Computed values

Q: What does DFT (PBEsol) give for Ti2GeSi in C222?
A: The formation enthalpy is -0.35 eV/atom.

Task: estimate the PBE+D3(BJ) result for ordered WS1.25Se0.75 in #8 (Cm-ordered, unlike-pair fraction 35%).
Answer: volume 18.3 Å3/atom

Experiment gives Li2SiO3 (Cmc21) a refractive index of 1.584 (at 589 nm, least principal value).
Q: What does DFT (r2SCAN) give for lithium metasilicate in #36?
A: The lowest zone-centre optic mode frequency (negative when imaginary) is 210.0 1/cm, the average electronic part of the relative permittivity is 2.562 and the static refractive index n(0) averaged over directions is 1.601.

Task: estimate the GFN1-xTB (tight binding) result for ordered Sn0.125Si0.875C in #156 (sheared by +6.75% between the [11-20] and [0001] axes).
Answer: electron effective mass m* 0.96 m_0

Task: estimate the AM05 result for YInN2 in #129.
Answer: calculated band-gap energy 0.63 eV

Task: estimate the r²SCAN+D3(BJ) result for a 2D sheet of titanium diselenide (remark: without LO-TO splitting).
Answer: highest phonon wavenumber at q = 0 (without LO–TO splitting) 314 1/cm

Task: estimate the DFT (r2SCAN) result for YLuAl2O6 in P21/c.
Answer: harmonic average of the effective mass of holes over crystal directions 1.250 m_0

Q: What does PET-OMat-S (machine-learned potential) give for ordered In0.375Al0.625N in #8?
A: The volume is 12.5 Å3/atom.

Task: estimate the DFT (LDA) result for Nb3V3GaGe in #146.
Answer: DOS within ~0.2 eV of E_F 1.569 states/eV per atom

Q: What does SevenNet-l3i5 (machine-learned potential) give for BCT-zinc oxide (+2% [001] uniaxial strain)?
A: The E_strain is 1.761 meV per atom and the uniaxial normal stress (compression negative) is 2.194 GPa.

Task: estimate the PW91 result for a 2D sheet of Ni2AsI.
Answer: total magnetic moment per atom 0.24 μ_B/atom

Task: estimate the DFT (PBE) result for Sc6InN7 in #71 (-4.5% [010] uniaxial strain, lateral dimensions fixed).
Answer: average nearest-neighbour interatomic distance 2.171 Å, minimum first-shell distance around In 2.171 Å and distance from In to its farthest first-shell neighbor 2.354 Å

Q: What does SevenNet-0+D3(BJ) (machine-learned potential) give for Sc2Sb2SeTe5 in #160?
A: The lowest zone-centre optic mode frequency (negative when imaginary) is 15.54 1/cm.

Task: estimate the DFT (PBE) result for TaNbSe5 in #8 (-3% [001] uniaxial strain).
Answer: volume 30.9 Å3/atom

Q: What does PET-OMAD-S (machine-learned potential) give for Sc6SnB2Sb in #123 (remark: without LO-TO splitting)?
A: The highest phonon wavenumber at q = 0 (without LO–TO splitting) is 566 1/cm.

Task: estimate the HSE06@PBE result for a 2D sheet of indium monofluoride.
Answer: EA 2.83 eV

As measured, WN (phase not stated) has a formation enthalpy of -24 kJ/mol.
Task: estimate the DFT (r2SCAN) result for tungsten mononitride in #186.
Answer: formation enthalpy -0.13 eV/atom

Q: What does vdW-DF-cx give for sobolevskite (PdBi) in P63/mmc (on the lattice of PdTe)?
A: The DOS within ~0.2 eV of E_F is 0.432 states/eV per atom and the Fermi velocity averaged over the Fermi surface is 8.902 10⁵ m/s.

In the lab, unstrained BaSnO3 (perovskite, Pm-3m) shows a band gap of 3.1 eV.
Q: What does rev-vdW-DF2 give for cubic BaSnO3 in Pm-3m (-2% biaxial strain in the (111) plane)?
A: The calculated band-gap energy is 1.15 eV.

Q: What does DFT (PBEsol) give for Co2NiFe in #139?
A: The c-axis unscreened plasma energy is 6.503 eV, the mean ρ_0 × λ over crystal directions is 6.073 10⁻¹⁶ Ω m², the ρ_0λ within the basal plane is 6.461 10⁻¹⁶ Ω m² and the ρ × λ parallel to the c axis is 5.421 10⁻¹⁶ Ω m².

Task: estimate the GW (G0W0@PBE) result for Ag3Cl2Br in #187.
Answer: calculated band-gap energy 1.91 eV

Q: What does DFT (PBE) give for NbW2 in #139?
A: The lowest zone-centre optic mode frequency (negative when imaginary) is 154.0 1/cm.

Task: estimate the RPBE result for A7 antimony ((0001) in-plane biaxial strain of +1%, no out-of-plane cell relaxation) (remark: doubtful: the k-mesh, or the interpolation on it, may be too coarse).
Answer: DOS within ~0.2 eV of E_F 0.061 states/eV per atom

Q: What does DFT (LDA) give for beta-Si3N4 in P63/m (remark: doubtful: it includes the strain energy of another functional's geometry)?
A: The energy relative to the P31c phase is -2.50 meV per atom.